Calculated properties

F on As's site in zinc-blende GaAs (space group F-43m) (charge +2, F relaxed off the site, no free-carrier scattering, 1e20 defects/cm³) was studied in PBEsol (partly with r2SCAN force constants) + T-matrix and Boltzmann transport (remark: the same calculation in r2SCAN missed its lab check on dopants that give free carriers; the defect's scattering is probably a little low), where its lattice thermal conductivity at 300 K with defect scattering from force-constant changes only equals 14.8 W/mK.

Within r2SCAN + T-matrix and Boltzmann transport, a hafnium atom occupying a carbon lattice site (Hf(C)) in beta-silicon carbide (neutral, off-site Hf, vacancy–interstitial-like, defect concentration 1×10²⁰ cm⁻³) (remark: this method missed its lab check; may not be converged in the phonon mesh) is found to have a lattice thermal conductivity at 300 K with defect scattering from the mass difference only of 169 W/mK and a lattice thermal conductivity at 300 K with defect scattering from force-constant changes only of 203 W/mK.

A silver interstitial defect (Ag(i)) in silicon-I (+1 charge state, excluding phonon scattering by free carriers) was studied in PBEsol (partly with r2SCAN force constants) + T-matrix and Boltzmann transport (remark: the same calculation in r2SCAN missed its lab check on dopants that give free carriers), where its lattice thermal conductivity κ_L (300 K, 1e17 defects/cm³) equals 130 W/mK, its lattice thermal conductivity at 300 K for a defect concentration of 1 × 10¹⁸ cm⁻³ equals 123 W/mK, its κ_lat(300 K) at a defect concentration of 1×10¹⁹ cm⁻³ equals 100 W/mK and its phononic thermal conductivity at 300 K with 1 × 10²⁰ defects per cubic centimeter equals 53.3 W/mK.

An aluminum interstitial defect (Al(i)) in β-silicon nitride (charge state +3, free-carrier scattering neglected, directionally averaged) was studied in r2SCAN + T-matrix and Boltzmann transport (remark: this method missed its lab check on dopants that give free carriers; the defect's scattering is probably a little low; this method makes the pure crystal's conductivity far too high), where its lattice thermal conductivity κ_L (300 K, 1e17 defects/cm³) equals 205 W/mK, its lattice thermal conductivity at 300 K for a defect concentration of 1 × 10¹⁸ cm⁻³ equals 202 W/mK, its κ_lat(300 K) at a defect concentration of 1×10¹⁹ cm⁻³ equals 182 W/mK, its phononic thermal conductivity at 300 K with 1 × 10²⁰ defects per cubic centimeter equals 115 W/mK and its lattice thermal conductivity at 300 K for a defect concentration of 1 × 10²¹ cm⁻³ equals 47.0 W/mK.

A phosphorus atom occupying a boron lattice site (P(B)) in cubic boron arsenide (space group F-43m) (charge q = 0, n_def = 1×10²⁰ cm⁻³) was studied in r2SCAN + T-matrix and Boltzmann transport (remark: this method missed its lab check; rough, as its electronic state depends on the k-points), where its lattice contribution to thermal conductivity at 300 K including boundary scattering with L_b = 20 nm equals 17.0 W/mK, its lattice contribution to thermal conductivity at 300 K including boundary scattering with L_b = 100 nm equals 38.7 W/mK and its lattice contribution to thermal conductivity at 300 K including boundary scattering with L_b = 1000 nm equals 60.6 W/mK.

Within HSE06 (partly with r2SCAN force constants) + T-matrix and Boltzmann transport, F on O's site in rutile GeO2 (space group P42/mnm) (charge +1, no free-carrier scattering, averaged over directions) (remark: the same calculation in r2SCAN missed its lab check on dopants that give free carriers; the defect's scattering is probably a little low) is found to have a lattice thermal conductivity κ_L (300 K, 1e17 defects/cm³) of 52.5 W/mK, a lattice thermal conductivity at 300 K for a defect concentration of 1 × 10¹⁸ cm⁻³ of 52.4 W/mK, a κ_lat(300 K) at a defect concentration of 1×10¹⁹ cm⁻³ of 51.9 W/mK, a phononic thermal conductivity at 300 K with 1 × 10²⁰ defects per cubic centimeter of 48.0 W/mK and a lattice thermal conductivity at 300 K for a defect concentration of 1 × 10²¹ cm⁻³ of 32.1 W/mK.

A platinum atom occupying a gallium lattice site (Pt(Ga)) in β-gallium oxide (octahedrally coordinated Ga site, q = +1, without phonon-carrier scattering, orientation-averaged) was studied in PBEsol (partly with r2SCAN force constants) + T-matrix and Boltzmann transport (remark: the same calculation in r2SCAN missed its lab check on dopants that give free carriers; the defect's scattering is probably a little low), where its lattice thermal conductivity κ_L (300 K, 1e17 defects/cm³) equals 17.0 W/mK, its lattice thermal conductivity at 300 K for a defect concentration of 1 × 10¹⁸ cm⁻³ equals 16.9 W/mK, its κ_lat(300 K) at a defect concentration of 1×10¹⁹ cm⁻³ equals 16.7 W/mK, its phononic thermal conductivity at 300 K with 1 × 10²⁰ defects per cubic centimeter equals 15.1 W/mK and its lattice thermal conductivity at 300 K for a defect concentration of 1 × 10²¹ cm⁻³ equals 9.23 W/mK.

Within HSE06 (partly with r2SCAN force constants) + T-matrix and Boltzmann transport, a carbon atom occupying an oxygen lattice site (C(O)) in sapphire (alumina) (C shifted off its lattice site (interstitial-like, adjacent vacancy), net defect charge +4, no phonon scattering by carriers, direction-averaged) (remark: the same calculation in r2SCAN missed its lab check on dopants that give free carriers; the defect's scattering is probably a little low) is found to have a lattice thermal conductivity κ_L (300 K, 1e17 defects/cm³) of 37.3 W/mK, a lattice thermal conductivity at 300 K for a defect concentration of 1 × 10¹⁸ cm⁻³ of 37.1 W/mK, a κ_lat(300 K) at a defect concentration of 1×10¹⁹ cm⁻³ of 34.9 W/mK, a phononic thermal conductivity at 300 K with 1 × 10²⁰ defects per cubic centimeter of 24.4 W/mK and a lattice thermal conductivity at 300 K for a defect concentration of 1 × 10²¹ cm⁻³ of 11.5 W/mK.

A phosphorus atom occupying an arsenic lattice site (P(As)) in zinc-blende aluminum arsenide (charge q = 0, n_def = 1×10²⁰ cm⁻³) was studied in PBEsol (partly with r2SCAN force constants) + T-matrix and Boltzmann transport (remark: the same calculation in r2SCAN missed its lab check), where its lattice thermal conductivity at 300 K with defect scattering from the mass difference only equals 52.3 W/mK and its lattice thermal conductivity at 300 K with defect scattering from force-constant changes only equals 67.8 W/mK.

Gd on Al's site in wurtzite AlN (space group P63mc) (neutral, averaged over directions) was studied in PBEsol (partly with r2SCAN force constants) + T-matrix and Boltzmann transport (remark: the same calculation in r2SCAN missed its lab check), where its lattice thermal conductivity κ_L (300 K, 1e17 defects/cm³) equals 309 W/mK, its lattice thermal conductivity at 300 K for a defect concentration of 1 × 10¹⁸ cm⁻³ equals 288 W/mK, its κ_lat(300 K) at a defect concentration of 1×10¹⁹ cm⁻³ equals 224 W/mK, its phononic thermal conductivity at 300 K with 1 × 10²⁰ defects per cubic centimeter equals 105 W/mK and its lattice thermal conductivity at 300 K for a defect concentration of 1 × 10²¹ cm⁻³ equals 27.3 W/mK.

A sulfur atom occupying a phosphorus lattice site (S(P)) in zinc-blende boron phosphide (space group F-43m) (+1 charge state, 1 × 10²⁰ defects per cm³, excluding phonon scattering by free carriers) was studied in r2SCAN + T-matrix and Boltzmann transport (remark: this method missed its lab check on dopants that give free carriers), where its lattice contribution to thermal conductivity at 300 K including boundary scattering with L_b = 20 nm equals 33.3 W/mK, its lattice contribution to thermal conductivity at 300 K including boundary scattering with L_b = 100 nm equals 101 W/mK and its lattice contribution to thermal conductivity at 300 K including boundary scattering with L_b = 1000 nm equals 257 W/mK.

Interstitial Mg in bixbyite In2O3 (space group Ia-3) (charge +2, no free-carrier scattering) was studied in HSE06 (partly with r2SCAN force constants) + T-matrix and Boltzmann transport (remark: the same calculation in r2SCAN missed its lab check on dopants that give free carriers; the defect's scattering is probably a little low), where its lattice thermal conductivity κ_L (300 K, 1e17 defects/cm³) equals 12.8 W/mK, its lattice thermal conductivity at 300 K for a defect concentration of 1 × 10¹⁸ cm⁻³ equals 12.7 W/mK, its κ_lat(300 K) at a defect concentration of 1×10¹⁹ cm⁻³ equals 12.5 W/mK, its phononic thermal conductivity at 300 K with 1 × 10²⁰ defects per cubic centimeter equals 10.9 W/mK and its lattice thermal conductivity at 300 K for a defect concentration of 1 × 10²¹ cm⁻³ equals 7.11 W/mK.

Within r2SCAN + T-matrix and Boltzmann transport, a carbon atom occupying an indium lattice site (C(In)) in zinc-blende indium arsenide (space group F-43m) (+1 charge state, 1 × 10²⁰ defects per cm³, excluding phonon scattering by free carriers) (remark: this method missed its lab check on dopants that give free carriers; the defect's scattering is probably a little low; the host's gap nearly or wholly closes in this functional) is found to have a lattice contribution to thermal conductivity at 300 K including boundary scattering with L_b = 20 nm of 2.54 W/mK, a lattice contribution to thermal conductivity at 300 K including boundary scattering with L_b = 100 nm of 4.93 W/mK and a lattice contribution to thermal conductivity at 300 K including boundary scattering with L_b = 1000 nm of 9.43 W/mK.

P on O's site in wurtzite ZnO (space group P63mc) (neutral, 1 unpaired electron, 1e20 defects/cm³) was studied in r2SCAN + T-matrix and Boltzmann transport (remark: this method missed its lab check; leaves out scattering by the defect's spin or reorientation; the change in the bonds probably reaches beyond the atoms calculated), where its κ_L (⊥ c, 300 K) equals 27.3 W/mK and its κ_ph(300 K) along c equals 31.1 W/mK.

Cr on Ga's site in ZnInGaO4 (space group R3m) (ordered model, charge +1, 2 unpaired electrons, no free-carrier scattering, 1e20 defects/cm³, averaged over directions) was studied in r2SCAN + T-matrix and Boltzmann transport (remark: this method missed its lab check on dopants that give free carriers; leaves out scattering by the defect's spin or reorientation; the real, disordered material conducts heat much less well), where its lattice thermal conductivity at 300 K with defect scattering from the mass difference only equals 24.6 W/mK.

Within HSE06 (partly with r2SCAN force constants) + T-matrix and Boltzmann transport, Zn on Mg's site in MgO (space group Fm-3m) (neutral) (remark: the same calculation in r2SCAN missed its lab check) is found to have a lattice thermal conductivity κ_L (300 K, 1e17 defects/cm³) of 54.8 W/mK, a lattice thermal conductivity at 300 K for a defect concentration of 1 × 10¹⁸ cm⁻³ of 54.7 W/mK, a κ_lat(300 K) at a defect concentration of 1×10¹⁹ cm⁻³ of 53.4 W/mK, a phononic thermal conductivity at 300 K with 1 × 10²⁰ defects per cubic centimeter of 46.7 W/mK and a lattice thermal conductivity at 300 K for a defect concentration of 1 × 10²¹ cm⁻³ of 29.2 W/mK.